DFT results

| compound | symmetry | case | theory | result |
|---|---|---|---|---|
| Pd5Al3 | Pbam | - | v2-sregTM | density of electronic states g(E) within roughly 0.4 eV on either side of the Fermi level 0.333 states/eV per atom |
| La2Zn5Sn intermetallic | P21/m | neutral lanthanum self-interstitial (La_i), 32-atom host supercell | r2SCAN+SOC | density of electronic states g(E) within roughly 0.4 eV on either side of the Fermi level 0.418 states/eV per atom |
| ordered MoVS1.5Te2.5 | P3m1 | substitutional niobium on the molybdenum site (Nb_Mo) (site 1 of 2), substitution level 1/6 | r2SCAN+rVV10 | density of electronic states g(E) within roughly 0.4 eV on either side of the Fermi level 0.325 states/eV per atom; spin polarization around the Fermi energy 9.91 %; M_tot per cell 6.076 Bohr magnetons; maximum spin magnetic moment on a single atom 1.223 Bohr magnetons |
| Y4SnPTe2 | P2/m | neutral phosphorus-on-tellurium antisite defect (P_Te) (site 2 of 2), 32-atom host supercell | PBEsol | density of electronic states g(E) within roughly 0.4 eV on either side of the Fermi level 0.313 states/eV per atom |
| Fe4CoNi3 | I4/mmm | Pt substituting for Ni (next to 2 Co, 8 Fe and 2 Ni), 1 in 12 | r2SCAN | density of electronic states g(E) within roughly 0.4 eV on either side of the Fermi level 0.743 states/eV per atom; spin polarization around the Fermi energy -63.64 %; M_tot per cell 60.85 Bohr magnetons; maximum spin magnetic moment on a single atom 3.039 Bohr magnetons |
| strontium copper oxide (SrCu2O3) | Cmmm | substitutional hafnium on the copper site (Hf_Cu), substitution level 1/12 | OFR2 | density of electronic states g(E) within roughly 0.4 eV on either side of the Fermi level 0.304 states/eV per atom |
| Sc7Si2Te2 | Imm2 | substitutional phosphorus on the tellurium site (P_Te) (7-fold site), substitution level 1/6 | HISS | density of electronic states g(E) within roughly 0.4 eV on either side of the Fermi level 0.556 states/eV per atom |
| Pd8AuSn6 intermetallic | R-3 | - | HSE06 | density of electronic states g(E) within roughly 0.4 eV on either side of the Fermi level 0.323 states/eV per atom |